Crystal  Space group  Case  Functional  Remark  Mean electron mass [electron masses]
HfGeSi4N8  Pm  -  DFT (PBE)  -  0.89
SnGe2Si9  Cm  -  WC  -  0.26
K2AlBZrO6  R3m  -  r2SCAN meta-GGA  -  0.52
SnZr2Sr3O9  Cmmm  -  DFT (PBEsol)  -  0.47
MgZnSiGeO6  R3  -  DFT (PBE)  -  0.32
A-type Y2O3  P-3m1  -  DFT (PBEsol)  -  0.78
Bi3SbSeTe5  Cm  atomically thin sheet, 1 layer  optB88-vdW  -  0.11
ordered W0.5Mo0.5S2  Pmmn  atomically thin sheet, 2 layers  PBE+D3(BJ)  doubtful  0.81
2H-WSSe  P63mc  sheet, 2 layers  GLLB-SC  doubtful  0.62
2H-WTe2  -  -  rev-vdW-DF2  -  0.42
SnRbCsCl6  F-43m  -  DFT (PBE)  -  0.63
ZnCl2  Pna21  -  r2SCAN meta-GGA  -  0.45
YInH6O6  P-6  -  AM05  -  0.38
GeSb2Se2Te2  R3m  -  DFT-LDA  -  0.12
rock-salt LiCl  Fm-3m  -  DFT (PBE)  -  0.47
ScLaO3  R-3c  -  PW91  doubtful  1.20
Sn3GeSi4C8  R3m  -  AM05  -  0.32
In4Te2SeS  Pm  -  PBE+D3(BJ)  -  0.08
NiPtTi2Ge2  R3m  -  DFT-LDA  -  2.50
NaAg2Cu3Cl6  P31m  -  PBE+D4  -  0.25
Si2CSn  Pmn21  -  DFT (PBE)  -  0.32
MgCd3Hg2Zn2Te8  C2  -  GLLB-SC  -  0.07
Na2Li2Se3S  P3m1  -  PBE+D3(BJ)  -  0.28
GeBi2Te4  R3m  -  DFT (PBE)  doubtful  0.12
GaAl2As2Sb  Cm  -  DFT (PBE)  -  0.06
GaAl2YN4  P2/m  -  r2SCAN meta-GGA  -  0.28
BiSb3Se6  Cm  -  r2SCAN+D3(BJ)  doubtful: the gap is so narrow that the bands may be inverted  0.14
GaIn2Sc3N6  P2/m  -  r2SCAN meta-GGA  -  0.53
Ga3Ca2SrGe3H3  R3  -  DFT (PBEsol)  -  0.26
Sn3S2Se4  R3  -  DFT-LDA  -  0.27
MoW2S4Se2  Cm  -  r2SCAN+D3(BJ)  doubtful  0.62
BaSrZr2O6  I-42m  -  DFT (PBE)  -  0.67